- SnPtTe4 [Imma]: PET-MAD-S 1.6 (machine-learned potential) G_Hill 15.83 GPa, Young's modulus E in the Hill approximation 39.61 GPa, Hill-averaged Poisson ratio 0.251, polycrystalline longitudinal sound velocity 2.569 km s⁻¹, aggregate shear-wave velocity VS 1.481 km s⁻¹, Debye temperature from elastic constants 154.8 K
- YTiPtPd [F-43m]: BLYP average DOS within approximately ±0.2 eV of the Fermi level 1.258 states/eV per atom, mean Fermi speed 2.760 10⁵ m/s
- tetragonal CdP2: r²SCAN εs 10.7
- laitakarite (Bi4Se2S), pressurized to 4.5 GPa: HSE06+D3(BJ) average DOS within approximately ±0.2 eV of the Fermi level 0.060 states/eV per atom